formula & case & method & remark & BE(Co 2p3/2) relative to the Fermi edge with single-line experimental calibration [eV] \\
\hline
bare Co(0001) & surface Co atom (bonded to 9 Co, and to C and O of the adsorbate; level with the adsorbate-free surface's top heavy atom; one of 2 alike) beside intact adsorbed CoCp(CO)2, coverage 1.19 per nm² & RPBE ΔSCF on r2SCAN+rVV10 geometries & its lab check passed, but had no case like this; its calibration, in a metal, may not carry over; about the mean of a spin-split line & 778.21 \\